1. OsRb₂Cl₄Br₂(101) (I4/mmm), slab thickness = 11.6 Å: HSE06 theoretical energy gap 1.33 eV
2. Sc2ZnGa (P4/mmm), Sn substituting for Ga, 1 in 8: HSE12s D(E) averaged from about 0.4 eV below to about 0.4 eV above EF 0.470 states/eV per atom
3. SnGa2O4 (Ama2), Cl substituting for O (site 1 of 3), 1 in 24: r²SCAN+rVV10 (remark: doubtful: it includes the strain energy of another functional's geometry) substitution energy E_sub 3.66 eV
4. Ni₂Co₂Ta₃Zr₅ (Cm): MACE-MPA-0 (machine-learned potential) isotropic aggregate VS 2.097 km/s, elastic Debye temperature θD 272.1 K
5. L12 GaFe₃ (Pm3̄m), point defect Ru_Fe, 1 out of 24: HSE06 D(E) averaged from about 0.4 eV below to about 0.4 eV above EF 0.363 states/eV per atom, DOS spin polarization near EF -39.58 %, net μ_spin per cell 61.75 μ_B, largest on-site spin moment 2.905 μ_B
6. IrGe₄(001) (Ccce), slab thickness = 8.5 Å: HSE06 D(E) averaged from about 0.2 eV below to about 0.2 eV above EF 0.385 states/eV per atom
7. Ba2Mn2As2O (C2/m), Cl substituting for O, 1 in 4: r²SCAN+rVV10 (remark: doubtful) net μ_spin per cell 0.002 μ_B, largest on-site spin moment 4.012 μ_B
8. Sr2CoNbO6 (Fm-3m), Hf substituting for Nb, 1 in 4: DD-PBE0 (remark: doubtful: the run may have ended in a false, metastable or unconverged electronic or spin state) net μ_spin per cell 1 μ_B, largest on-site spin moment 0.112 μ_B